Simulation summary

[r²SCAN+rVV10] Q³ α-cristobalite SiO2(101) surface (4.9 SiOH nm⁻²), band of the O-H stretch of hydrogen-bonded OH bonded to Si (the higher in wavenumber of 2 such; one mode per cell) at the reacting site before the step Ta-O-H* + HfCl4 → Ta-O-HfCl3* + HCl (earlier: TaCl5 binds at O-H and loses Cl as HCl, then H2O replaces the grafted group's Cl with OH, releasing HCl (four times)), 1.6 nm² cell: average bond length for the stretching mode = 0.972 Å, Cartesian IFC between the bonded atoms in the bond direction = 45.3 eV/Å², H···O hydrogen bond distance = 2.16 Å